{"formula": "CoIn2GeO6", "sg": "R3, rhombohedral", "case": "at 600 K", "xc": "r2SCAN+U", "lattice heat conductivity [W/(m·K)]": 4.5, "isotopically pure lattice thermal conductivity [W/(m·K)]": 4.5, "lattice thermal conductivity including grain-boundary scattering (100 nm grains) [W/(m·K)]": 3.2, "lattice thermal diffusivity αL [mm²/s]": 1.3, "isochoric volumetric heat capacity [MJ/(m³ K)]": 3.46, "specific-heat-weighted anharmonic phonon linewidth in percent of frequency": 4.0}
{"formula": "TlTmTe2", "sg": "R-3m, rhombohedral", "xc": "r2SCAN+rVV10 and r2SCAN", "most intense Raman peak [1/cm]": 122, "area percentage of the strongest Raman peak": 73, "Raman scattering efficiency of the most intense mode [×10⁻⁹ per cm per sr]": 1400, "combined scattering efficiency of all Raman-active modes [×10⁻⁹ per cm per sr]": 1900, "mean optical dielectric constant": 8.95}
{"formula": "Gd2Ti4O11", "sg": "C2/c", "xc": "r2SCAN and HSE06", "ν of the strongest IR band [1/cm]": 250, "maximum IR mode intensity [km/mol]": 2226, "total infrared absorption intensity [km/mol]": 22790, "highest polar longitudinal optical phonon frequency [1/cm]": 855}
{"formula": "PtSnSe", "sg": "Pca21", "xc": "HSE06 with spin–orbit coupling", "intrinsic Seebeck coefficient at 600 K [μV K⁻¹]": -196, "intrinsic Seebeck coefficient at 900 K [μV K⁻¹]": -120}
{"formula": "BiRe2O6", "sg": "C2/c, monoclinic", "case": "n-type carriers", "xc": "r2SCAN with spin–orbit coupling", "remark": "The undoped crystal's own electrons and holes change the coefficient by 10 μV/K or more up to 10²¹ per cm³ at 300 K, up to 10²¹ at 600 K and up to 10²¹ at 900 K, and the second set's often at heavier doping and lower temperature too. Those values hang on the overlap, and on giving electrons and holes the same relaxation time. r2SCAN can close a real gap. HSE06 gives these bands no gap", "900 K Seebeck coefficient when doped to 1e+18 carriers per cubic centimeter [μV K⁻¹]": -11, "900 K Seebeck coefficient when doped to 1e+19 carriers per cubic centimeter [μV K⁻¹]": -11, "900 K Seebeck coefficient when doped to 1e+20 carriers per cubic centimeter [μV K⁻¹]": -10, "900 K Seebeck coefficient when doped to 1e+21 carriers per cubic centimeter [μV K⁻¹]": -2}
{"formula": "Ta2Co", "sg": "I4/mcm, tetragonal", "xc": "r²SCAN", "SC transition temperature (mu star = 0.10) [K]": 2.5, "SC transition temperature (mu star = 0.16) [K]": 0.88}
{"formula": "Ba3V2O3S4", "sg": "P6_3, hexagonal", "xc": "r²SCAN", "average linear CTE at 1000 K [ppm/K]": 15.7}
{"formula": "ZnSiF6", "sg": "R-3", "case": "at 300 K", "xc": "r²SCAN", "lattice heat conductivity [W/(m·K)]": 4.9, "isotopically pure lattice thermal conductivity [W/(m·K)]": 5.0, "lattice thermal conductivity including grain-boundary scattering (100 nm grains) [W/(m·K)]": 3.7, "lattice thermal diffusivity αL [mm²/s]": 1.7, "isochoric volumetric heat capacity [MJ/(m³ K)]": 2.84, "specific-heat-weighted anharmonic phonon linewidth in percent of frequency": 2.7}